DFT results

r2SCAN predicts that the neutral point defect V_Fe in ordered FeGe₀.₅Si₀.₅ in P4/mmm has a net magnetic moment of the vacancy supercell relative to the pristine supercell of 0.02 μ_B.
r²SCAN+U gives the neutral point defect V_O in Mo1 O4 Zr1 in I4₁/amd a net magnetic moment of the vacancy supercell relative to the pristine supercell of 2 μ_B.
r2SCAN gives the neutral point defect V_Mn in Bi2 Mn1 Y1 in P4/nmm a net magnetic moment of the vacancy supercell relative to the pristine supercell of 3.78 μ_B.
r²SCAN+rVV10 predicts that the neutral point defect V_O in cesium tellurate in Pnma has a net magnetic moment of the vacancy supercell relative to the pristine supercell of 0.00 μ_B.
r2SCAN gives a neutral Ag vacancy in Ba2AgP in R-3m a net magnetic moment of the vacancy supercell relative to the pristine supercell of 1 μ_B.
r2SCAN predicts that the neutral point defect V_Sn in Co3 Rh1 Sn4 in P6̄2m has a net magnetic moment of the vacancy supercell relative to the pristine supercell of 0.00 μ_B.
r2SCAN predicts that a neutral Zn vacancy in Ni2Zn14Si17P31 in P2 has a net magnetic moment of the vacancy supercell relative to the pristine supercell of 0.13 μ_B.
r2SCAN predicts that the neutral point defect V_S in Li1 Mg1 S1 Si1 in R3̄m has a net magnetic moment of the vacancy supercell relative to the pristine supercell of 0.00 μ_B.
r2SCAN gives the neutral point defect V_Mg in Hf1 Ir2 Mg1 in Fm3̄m a net magnetic moment of the vacancy supercell relative to the pristine supercell of 0.00 μ_B.
r2SCAN gives a neutral N vacancy in PdTi39N40 in Cm a net magnetic moment of the vacancy supercell relative to the pristine supercell of 0.00 μ_B.
r²SCAN+U predicts that the neutral point defect V_Mo in Mo5 O18 Sm6 W1 in P2₁ (remark: 4f moments left out) has a net magnetic moment of the vacancy supercell relative to the pristine supercell of 0.00 μ_B.
r2SCAN predicts that the neutral point defect V_Ni in Mo2 Ni3 Pd3 W1 in Pmmn has a net magnetic moment of the vacancy supercell relative to the pristine supercell of 0.00 μ_B.
r²SCAN+U predicts that the neutral point defect V_O in Hf1 Mn1 O3 in Ibca has a net magnetic moment of the vacancy supercell relative to the pristine supercell of 0.00 μ_B.
r²SCAN+U predicts that the neutral point defect V_O in ordered Cs₄.₅K₁.₅MnW₂O₁₂ in P3̄m1 has a net magnetic moment of the vacancy supercell relative to the pristine supercell of 2 μ_B.
r2SCAN gives the neutral point defect V_O in Al5 As1 O10 in P1 a net magnetic moment of the vacancy supercell relative to the pristine supercell of 0.00 μ_B.
r2SCAN gives the neutral point defect V_Mn in B1 Mn2 Pd6 in Fm3̄m a net magnetic moment of the vacancy supercell relative to the pristine supercell of -5.64 μ_B.